orthorhombic IrSi(001) surface (film 12.6 angstroms in thickness) was studied in GGA-PBE (remark: doubtful: it includes the strain energy of another functional's geometry), where its surface energy equals 2.21 J/m2.
N<sub>2</sub>OZr<sub>2</sub>(001) surface (#62) (film 4.2 angstroms in thickness) was studied in GGA-PBEsol, where its surface energy equals 2.29 J/m2.
Within MEAM (force field), the (001) surface of FeNi2 (I4/mmm) (10.6 Å film) is found to have a surface energy of 2.09 J/m2.
orthorhombic perovskite HfO<sub>3</sub>Sr(100) surface (#62) (film 11.5 angstroms in thickness) was studied in LDA (remark: doubtful: it includes the strain energy of another functional's geometry), where its surface energy equals 1.66 J/m2.
GeSiW(110) surface (#107) (film 11.5 angstroms in thickness) was studied in GGA-PBEsol, where its surface energy equals 2.25 J/m2.
B<sub>2</sub>FeNi(100) surface (#31) (film 9.2 angstroms in thickness) was studied in GGA-PBE (remark: doubtful), where its surface energy equals 2.98 J/m2.
CsCl-type IrY(110) surface (film 4.8 angstroms in thickness) was studied in GGA-PBEsol, where its surface energy equals 1.41 J/m2.
PbSSeSn(11-20) surface (#156) (film 4.1 angstroms in thickness) was studied in PET-OMAD-S (machine-learned potential), where its surface energy equals 0.23 J/m2.
MnO<sub>4</sub>V(100) surface (#31) (film 7.2 angstroms in thickness) was studied in WC (remark: doubtful: it includes the strain energy of another functional's geometry), where its surface energy equals 1.11 J/m2.
corundum-type Ga<sub>2</sub>O<sub>3</sub>(0001) surface (film 9.0 angstroms in thickness) was studied in r²SCAN, where its surface energy equals 1.27 J/m2.
PdPtSi(10-10) surface (#189) (film 22.4 angstroms in thickness) was studied in GGA-PBE, where its surface energy equals 1.52 J/m2.
Within PET-OMat-S (machine-learned potential), a (11-20)-oriented In$_{2}$GaAlP$_{4}$ surface (P3m1) (6.1 Å film) is found to have a surface energy of 0.60 J/m2.